DFT results

| Crystal | Space group | System | Method | Remark | Result |
|---|---|---|---|---|---|
| Ni3Sn-type Ni$_{3}$In | - | - | HSE06 | doubtful: the average over energy may be far from the value at the Fermi level itself, and can even change the other way | spin polarisation near the Fermi level -36.58 % |
| Ca$_{6}$VO$_{8}$ | I4/mmm | neutral missing O atom (Va$_\text{O}$) (5-fold site), simulation box of 30 atoms | WC | - | spin polarisation near the Fermi level 96.47 %; net spin moment of the cell 3.999 μB; largest spin moment on one atom 1.715 μB |